Simulation summary

Within r2SCAN, the point defect V$_{Al}^{0}$ in Sc-Al compound ScAl$_{3}$ in R$\bar{3}$m, #166 (Wyckoff position 18h (0.16, 0.84, 0.56), in the Al-rich limit) is found to have a ΔE$_{f}$ without atomic relaxation of 1.59 eV and a change in total magnetic moment of 0.0 μ_B.

The point defect V$_{N}$ in GaAlN$_{2}$ (gallium aluminum nitride) in Pmc2$_{1}$, #26 (2b site (0.5, 0.34, 0.87)) was studied in HSE06 (remark: further charges may be stable), where its charge-state transition level (+/3+) referenced to the VBM equals 0.66 eV, its charge-state transition level (+/3+) under the CBM equals 3.71 eV, its charge-state transition level (0/+) referenced to the VBM equals 3.77 eV, its charge-state transition level (0/+) under the CBM equals 0.61 eV, its charge-state transition level (−/0) referenced to the VBM equals 4.11 eV and its charge-state transition level (−/0) under the CBM equals 0.27 eV.

Within r2SCAN, the S$_{O}$-Mg$_{Ga}$ complex in monoclinic Ga$_{2}$O$_{3}$ is found to have a charge-state transition level (+/3+) referenced to the VBM of 0.79 eV and a charge-state transition level (−/+) referenced to the VBM of 1.12 eV.

Within HSE06, the (100) surface of Ba2AlSbO6 in Fm-3m (ending in Ba2O2 over AlSbO4, from the bulk band edges) is found to have an ionisation energy of 4.15 eV.

Within HSE06, Be on Al's site next to C on N's site in wurtzite AlN in P63mc (remark: Be_Al–C_N(+4) may not be converged) is found to have a charge-state transition level (0/4+) referenced to the VBM of 1.05 eV and a charge-state transition level (0/4+) under the CBM of 4.55 eV.

Within r²SCAN with HSE06 band edges, the point defect Li$_{Be}$ in Ag$_{2}$BeSiSe$_{4}$ in I$\bar{4}$, #82 (in the growth regime where the defect forms most readily) is found to have a midgap formation energy of -0.13 eV.

A random alloy of Fe$_{3}$B$_{0.5}$C$_{0.5}$ in Pnma, #62 was studied in r2SCAN, where its atomic volume equals 9.8 Å3/atom.

Within HSE06, the (100) beta-CoSO$_{4}$ surface (top layer half a layer of Co, then 3 O, from the bulk band edges) is found to have an EA of 3.36 eV.

Within r2SCAN, the dilute point defect O$_{C}$ in Ta$_{4}$AlC$_{3}$ (tantalum aluminum carbide) in P6$_{3}$/mmc, #194 is found to have an enthalpy of dissolution per solute atom at saturation of 3.09 eV and a solute relaxation volume of 1.0 Å³ per solute atom.

The (001) facet of In$_{2}$Cr$_{3}$O$_{8}$ (indium chromium oxide) in C2/m, #12 (top layer half a layer of O, then half a layer of Cr, half a layer of O and In) was studied in r2SCAN, where its surface energy equals 1.31 J m-2.

The point defect N$_{i}$ in α-SrCN$_{2}$ was studied in DD-RSH-CAM, where its charge-state transition level (0/+) referenced to the VBM equals 3.03 eV, its charge-state transition level (0/+) under the CBM equals 3.37 eV, its charge-state transition level (−/0) referenced to the VBM equals 3.93 eV, its charge-state transition level (−/0) under the CBM equals 2.47 eV, its charge-state transition level (2−/−) referenced to the VBM equals 4.93 eV and its charge-state transition level (2−/−) under the CBM equals 1.46 eV.

the (100) tetragonal trirutile CrTa$_{2}$O$_{6}$ surface (top layer 3 O, then CrTa$_{2}$, from the bulk band edges) was studied in r2SCAN, where its EA equals 4.72 eV.

Within r²SCAN with HSE06 band edges, the point defect Mg$_{Zn}$ in Zn$_{3}$O(SO$_{4}$)$_{2}$ in P2$_{1}$/m, #11 (2e site, x = 0.17, y = 0.25, z = 0.78, in the growth limit that most favours the defect) is found to have a midgap formation energy of 0.08 eV.

Within HSE06, the (133) BaGe$_{2}$O$_{5}$ surface in Cmce, #64 (top layer 2 O (out of Ba$_{2}$O$_{10}$), then Ba$_{2}$O$_{8}$ (out of Ba$_{2}$O$_{10}$) and 4 Ge, from the bulk band edges) is found to have an EA of 3.93 eV.

Within HSE06, the (110) surface of Li4GeO4 in Cmcm (ending in Li over 2 Li, from the bulk band edges) is found to have an EA of 0.06 eV.

the (0001) Zr$_{4}$SiC$_{3}$ surface in P6$_{3}$/mmc, #194 (top layer Si, then Zr) was studied in r2SCAN, where its work function φ equals 5.03 eV.

The point defect V$_{Cu}^{0}$ in chalcopyrite CuGaSe$_{2}$ (μ_Cu at the Cu-rich limit) was studied in r2SCAN, where its defect formation enthalpy ΔH$_{f}$ equals 0.19 eV.

Within HSE06, Bi on Zn's site in ZnInGaO4 in R3m (remark: further charges may be stable) is found to have a zero-phonon line energy E$_{ZPL}$ for capture of an electron by the defect with charge +2 of 1.96 eV, a reorganisation energy λ for electron capture by a centre of charge +2 of 0.80 eV, a mean energy of the phonons coupled to electron capture by a center of charge +2 of 67 meV, a lower-bound estimate of the Huang–Rhys parameter S for electron trapping in charge state +2 of 12.0, a classical barrier height E$_{b}$ for radiationless electron capture at defect charge +2 of 0.41 eV and an emission peak energy for radiative electron capture in charge state +2 of 1.15 eV.

A random alloy of CuAl$_{x}$Sc$_{1-x}$O$_{2}$ (x = 0.233) in P6$_{3}$/mmc, #194 was studied in r2SCAN, where its mixing enthalpy equals 30.2 meV/atom, its regular solution parameter Ω equals 0.676 eV per shared site, its ρ$_{calc}$ equals 4.70 g/cm^3 and its deviation from Vegard's law, (V − V$_{Vegard}$)/V$_{Vegard}$ equals 0.1 %.

the (001) BiAuOTe surface in P4/nmm, #129 (top layer half a layer of Au, then Te) was studied in r2SCAN, where its work function φ equals 4.78 eV.

The point defect V$_{Al}^{0}$ in AlTaO$_{4}$ (aluminum tantalum oxide) in C2/m, #12 (μ_Al at the Al-rich limit) was studied in r2SCAN, where its defect formation enthalpy ΔH$_{f}$ equals 13.51 eV.

Mn$_{i}$ diffusion in ZnTe (zinc telluride) (+2 charge state, unpaired electrons: 5) was studied in HSE06 (remark: this method missed its lab check), where its barrier to long-range migration in 3D equals 0.56 eV.

Within r²SCAN with HSE06 band edges, the point defect Li$_{i}$ in orthorhombic As$_{2}$O$_{5}$ (in equilibrium with the host's decomposition products) (remark: further charges may be stable) is found to have an E$_{form}$ at the VBM (q = +1) of -2.24 eV.

Within r2SCAN, a dilute Ba solute in Ta-Pd compound TaPd in P4/nmm, #129 (remark: it replaces Ta; with a chemical potential of -0.13 eV for the replaced atom) is found to have a solution energy referenced to the solute's elemental chemical potential of 3.89 eV.

Within r2SCAN, Ba4Ru3O10 in Cmce is found to have a calculated E$_{gap}$ of 0.44 eV.

Within r2SCAN, HfTaMn2 in P4/mmm is found to have a magnetization of 0.11 T and a spin polarization at E$_{F}$ of -53 %.

the (011) ScPS$_{4}$ surface in P$\bar{1}$, #2 (top layer S, then S, P and Sc) was studied in r²SCAN+rVV10, where its surface energy equals 0.21 J m-2.

The (201) facet of Sr$_{3}$CoNb$_{2}$O$_{9}$ (strontium cobalt niobium oxide) in C2/m, #12 (top layer CoNb$_{2}$O$_{6}$, then Sr$_{3}$O$_{3}$, from the bulk band edges) was studied in r²SCAN+U, where its EA equals 3.02 eV.

The point defect Fe$_{Ca}$ in SrCa$_{5}$O$_{6}$ (strontium calcium oxide) in C2/m, #12 (4h site at (0, 0.17, 0.5)) was studied in r²SCAN with HSE06 band edges, where its charge-state transition level (−/0) referenced to the VBM equals 4.38 eV and its charge-state transition level (−/0) under the CBM equals 0.82 eV.

The (0001) facet of ScInS$_{2}$ (scandium indium sulfide) in P6$_{3}$/mmc, #194 (top layer half a layer of In, then S, from the bulk band edges) was studied in HSE06, where its ionisation energy equals 4.31 eV.

Within r2SCAN, the (100) tetragonal tungsten bronze Ba$_{3}$Ta$_{5}$O$_{15}$ surface (top layer TaO (out of TaO$_{2}$), then O (out of TaO$_{2}$), Ba, O, O, TaO, O, O, BaTaO, O, O, TaO, O, O, Ba and TaO$_{2}$) is found to have an out-of-plane displacement of outer tantalum atoms (positive away from the slab centre) of -0.35 Å and an out-of-plane displacement of outer oxygen atoms (positive away from the slab centre) of -0.07 Å.

The (110) facet of Zr$_{3}$Zn$_{3}$C (zirconium zinc carbide) in Fd$\bar{3}$m, #227 (top layer half a layer of ZnC, then 2 Zr) was studied in r2SCAN, where its azimuthally averaged tensile surface stress equals 0.4 N/m.